Simulation summary

Sr2Ca2Bi2S (I4/mmm), hole-type charge carriers | HSE06 + SOC | Seebeck coefficient S at T = 900 K and doping concentration 1e+18 cm⁻³ 452 μV/K | Seebeck coefficient S at T = 900 K and doping concentration 1e+19 cm⁻³ 347 μV/K | Seebeck coefficient S at T = 900 K and doping concentration 1e+20 cm⁻³ 176 μV/K